| formula | space group | case | method | remark | result |
|---|---|---|---|---|---|
| boron nitride | F-43m, no. 216 | Ni dopant on a B site, charge +1, spin 1, about Cs symmetry, nucleus: N with 3 B at 1.53 to 1.55 Å and 1 Ni at 1.77 Å, 1.77 Å from the atom with the most spin | r2SCAN on HSE06 geometries | in a test radical the isotropic part was over 25% off the all-electron value | isotropic ¹⁴N hyperfine coupling a 11.0 MHz; axial ¹⁴N hyperfine coupling b (A∥ = a + 2b) 7.32 MHz |
| w-aluminum nitride | - | Tc dopant on an Al site, charge +2, spin 1, about C3v symmetry, nucleus: N with 4 Al at 1.88 to 1.96 Å, 2.92 Å from the atom with the most spin | r2SCAN on HSE06 geometries | in a test radical the isotropic part was over 25% off the all-electron value | isotropic ¹⁴N hyperfine coupling a -0.61 MHz; axial ¹⁴N hyperfine coupling b (A∥ = a + 2b) 0.10 MHz |
| wurtzite gallium nitride | P63mc, no. 186 | Li-Mn pair (Li_{Ga}–Mn_{Ga}), charge 0, spin 1, about Cs symmetry, nucleus: N with 1 Mn at 1.71 Å, 2 Ga at 2.00 Å and 1 Li at 2.27 Å, 1.71 Å from the atom with the most spin | HSE06 | - | isotropic ¹⁴N hyperfine coupling a -3.67 MHz; axial ¹⁴N hyperfine coupling b (A∥ = a + 2b) -2.23 MHz; quadrupole coupling eQVzz/h of ¹⁴N 1.17 MHz; field-gradient asymmetry η 0.61; net spin on the atom (in its Voronoi cell) -0.079 electrons; net s spin on the atom (in its PAW sphere) -0.004 electrons |